Calculated properties

rev-vdW-DF2 gives AlCpI2 adsorbed on Al-terminated NiAl(100) (remark: an adsorbate's ring lies on the surface, and has nearly left its metal) a zero-point energy change on adsorption (ΔZPE) of -0.09 eV, a ΔΦ_ads at an area of 1.0 nm² per adsorbate of 0.69 eV and a highest harmonic vibrational frequency of the adsorbate of 2947 cm^-1.
transition-state theory with Eckart tunneling on r2SCAN-D4//ωB97X-D3(BJ) gives the gas-phase abstraction Ru(cod)(CO)3 + Cl → Ru(cyclo[CH2CH2CHCHCH2CHCHCH])(CO)3 + HCl (cod: 1,5-cyclooctadiene) (remark: not checked against measurements; in ωB97M-V at 300 °C it's limited by collisions, so only an upper bound; overstated, as the saddle lies below the reactants) a log₁₀[k_∞(100 °C)/(cm³ molec⁻¹ s⁻¹)] of -9.4, a log₁₀[k_∞(200 °C)/(cm³ molec⁻¹ s⁻¹)] of -9.4, a log₁₀[k_∞(300 °C)/(cm³ molec⁻¹ s⁻¹)] of -9.3 and a log₁₀[k_∞(400 °C)/(cm³ molec⁻¹ s⁻¹)] of -9.3.
RPBE predicts that the Mo self-interstitial in molybdenum disilicide in I4/mmm (remark: the same calculation in r2SCAN missed its lab check on diffusion in compounds; its lowest form is Mo on Si's site plus Si interstitial; a lower path may exist) has a migration barrier perpendicular to the c axis of 1.13 eV, an activated-state energy for defect transport parallel to the basal plane, measured from the unreconstructed structure of 0.02 eV, an E_m along c of 2.31 eV and an E_sp − E_unrec (∥ c), saddle point minus unreconstructed defect of 1.19 eV.
rev-vdW-DF2//r2SCAN+rVV10 gives the reaction ZrBr2* + 2 F* → ZrF2Br2(g) at the added Zr atom (originally bonded to 6 F) on β-ZrF4(100) with one ZrF4 adunit (lateral cell area of 1.54 nm²) (remark: not checked against measurements) an energy to desorb the etch product of 1.10 eV.